barium-doped HfO2 in the polar Pca2_1 phase, Ba on 3.12% of cation sites with compensating V_O on 1.56% of O sites, (111) film, -3% biaxial strain, one Hf31BaO63 SQS, lowest-barrier unconstrained switching path found, 32 f.u. / GGA-PBEsol (remark: not checked against measurements) / polarization switching barrier 21.2 meV per formula unit
OH-covered Cu2O(100) (5.6 bridging OH per nm²), a model for native Cu oxide, reaction O-H* + Mo(NtBu)2(NMe2)2 → O-Mo(NtBu)2(NMe2)* + HNMe2 (Mo(NtBu)2(NMe2)2 = bis(tert-butylimido)bis(dimethylamido)molybdenum), lateral cell area 1.43 nm², under 10 Pa of gas / transition-state theory on HSE06-D3(BJ)//r2SCAN+rVV10 (remark: r2SCAN+rVV10 missed its lab check on sticking probabilities) / log10 of the net rate per site in s⁻¹ at 150 °C, ignoring competing reactions 4.1 / log10 of the net rate per site in s⁻¹ at 250 °C, ignoring competing reactions 3.8 / log10 of the net rate per site in s⁻¹ at 350 °C, ignoring competing reactions 2.4 / log10 of the net rate per site in s⁻¹ at 450 °C, ignoring competing reactions 1.3
Hf0.25Zr0.75O2 in the tetragonal P42/nmc structure with Y replacing 12.5% of the cations, charge-balanced by vacancies on 3.12% of the O sites, cell and ions relaxed to zero stress, single Zr21Hf7Y4O62 SQS cell / r2SCAN+rVV10 (remark: not checked against measurements; the tetragonal cell is distorted, and is tetragonal only on average) / shortest edge length of the pseudo-cubic unit cell 5.122 Å / intermediate pseudocubic lattice parameter 5.123 Å / longest pseudocubic axis 5.148 Å
a free-standing (001) film of 6 cation layers cut from polar orthorhombic (Pca21) ZrO2, polar axis c, with 1 × (NH2⁻ added on the positive face and H⁺ added on the negative face) per 27 Å² cell / r2SCAN on r2SCAN+rVV10 geometries (remark: not checked against measurements; sensitive to the arrangement of H) / vacuum level on the side the polarization points toward minus that on the opposite side -1.35 eV